Computed values

| compound | case | theory | remark | O-Zr bond length (min) [Å] | longest O–Zr bond length [Å] | O–Ta bond length to the adsorbate [Å] |
|---|---|---|---|---|---|---|
| hydroxylated monoclinic ZrO$_2$ (-111) facet with 4.5 μ-OH groups per nm² | surface O atom (bonded to 3 Zr, and to Ta of the adsorbate; 0.9 Å below the adsorbate-free surface's top heavy atom) beside the adsorbed product of the step O-H* + Ta(NtBu)(NEt2)3 → O-Ta(NtBu)(NEt2)2* + HNEt2, adsorbed at an areal density of 0.75/nm² | r²SCAN+rVV10 | the product may have lower forms | 2.17 | 2.36 | 2.14 |